First-principles data

HSEsol predicts that HfPd<sub>2</sub>P<sub>2</sub> (hafnium palladium phosphide) (P-3m1, No. 164) has a volume per atom of 15.9 Å³/atom.
optB88-vdW gives BaSrTi<sub>2</sub>N<sub>4</sub> (barium strontium titanium nitride) (I-4, No. 82) a volume per atom of 16.7 Å³/atom.